DFT results

a 6-atom Ta cluster on bare TiN(111), ending in Ti, lowest form found, unreacted with the surface by RPBE (remark: the same calculation in r2SCAN+rVV10 missed its lab check; a larger cell may hold a lower, longer shape; the slab's magnetism may be an artefact) => E_f/atom, referenced to the bulk metal 0.81 eV, average binding energy per atom of the supported cluster, free-atom reference (positive = bound) 6.66 eV, fragmentation energy into adsorbed clusters of 4 and 2 atoms 1.57 eV, fragmentation energy into adsorbed clusters of 3 and 3 atoms 1.63 eV
Mo_2 on fully CH3-terminated Si(111) (one CH3 on each top Si atom), most stable cluster geometry obtained, surface reaction not included by rev-vdW-DF2 (remark: the same calculation in r2SCAN+rVV10 missed its lab check; rests on an intact structure that is metastable against reacting with the surface) => E_f/atom, referenced to the bulk metal 4.38 eV, average binding energy per atom of the supported cluster, free-atom reference (positive = bound) 2.38 eV
a 3-atom Cu cluster on a free monolayer of MoS2, with one top S in 16 missing, lowest form found, unreacted with the surface by r²SCAN+rVV10 (remark: this method missed its lab check) => E_f/atom, referenced to the bulk metal 1.11 eV, average binding energy per atom of the supported cluster, free-atom reference (positive = bound) 3.02 eV
cluster of 2 copper atoms on a silanized, (101)-oriented α-cristobalite SiO2 substrate with 2.4 trimethylsilyloxy and 2.4 OH groups per square nanometre, most stable cluster geometry obtained, surface reaction not included by rev-vdW-DF2 (remark: the same calculation in r2SCAN+rVV10 missed its lab check; may include a change of the surface itself; an atom lies within the surface) => E_f/atom, referenced to the bulk metal 1.92 eV, average binding energy per atom of the supported cluster, free-atom reference (positive = bound) 1.67 eV